Crystal  Case  Method  Remark  Result
adsorbed SiH₄ on CH₃-terminated amorphous SiO₂, with 4.1 CH₃ per nm² bonded to surface Si  molecularly adsorbed at 0.69 per nm²  HSE06-D3//r²SCAN+rVV10  not checked against measurements; one small patch, and a learned potential made the glass  adsorption energy (negative if bound) -0.40 eV
a-InGaZnO₄ (cooling rate 270 K/ps)  Zn atom (bonded to 4 O; to 5 O without the defect; 1.73 Å from the defect) at an O vacancy holding one H (charge -1; as H on metal; the missing O was bonded to 2 In and 1 Ga; nearest metals Zn at 1.7 Å, In at 2.0 Å, In at 2.5 Å, Zn at 3.0 Å and Ga at 3.5 Å)  r2SCAN  such values missed their lab check; a learned potential made the glass; it may ionize in a larger cell; metals trap two of the electrons, and in HSE06 such forms are almost never as stable as charge +1  QCC C_Q for Zn-67 -20.3 MHz; asymmetry parameter of the nuclear quadrupole interaction 0.70